DFT results

LAK on r2SCAN geometries run on amorphous InGaZnO4, O atom (bonded to 1 In, 1 Ga and 1 Zn; 2.82 Å from the defect) at interstitial H (charge +1; as a hydroxyl; nearest metals In at 2.5 Å, In at 2.7 Å, In at 2.7 Å, Ga at 2.7 Å and Ga at 2.8 Å) (remark: such values missed their lab check; a learned potential made the glass) finished: ¹⁷O quadrupolar coupling constant C_Q = 4.10 MHz
DFT-r2SCAN run on amorphous In-Ga-Zn-O (In:Ga:Zn = 1:2:1), O atom (bonded to 1 Ga and 2 Zn; to 1 In, 1 Ga and 1 Zn without the defect; 3.86 Å from the defect) at interstitial H (charge -1; as a hydroxyl; nearest metals In at 2.5 Å, In at 2.6 Å, In at 2.6 Å, Ga at 2.9 Å and In at 3.0 Å) (remark: such values missed their lab check; a learned potential made the glass; it may ionize in a larger cell; metals trap two of the electrons, and in HSE06 such forms are almost never as stable as charge +1; includes a lasting rearrangement of the glass) finished: ¹⁷O quadrupolar coupling constant C_Q = 5.59 MHz, EFG tensor asymmetry = 0.38
LAK on r2SCAN geometries run on amorphous In-Ga-Zn-O (In:Ga:Zn = 2:1:1), O atom (bonded to 2 In and 1 Ga; 2.76 Å from the defect) at interstitial H (charge -1; as H on metal; nearest metals Zn at 1.7 Å, In at 2.0 Å, Ga at 2.7 Å, In at 3.2 Å and In at 3.3 Å) (remark: such values missed their lab check; a learned potential made the glass; usually not the lowest form at this charge) finished: ¹⁷O quadrupolar coupling constant C_Q = 4.51 MHz
HSE06 on r2SCAN geometries run on amorphous In2O3 (a-In2O3), O atom (bonded to 3 In; 1.84 Å from the defect) at interstitial H (charge +1; as a hydroxyl; nearest metals In at 2.7 Å, In at 2.7 Å, In at 2.8 Å, In at 3.1 Å and In at 3.3 Å) (remark: such values missed their lab check; a learned potential made the glass; includes a lasting rearrangement of the glass) finished: ¹⁷O quadrupolar coupling constant C_Q = -4.24 MHz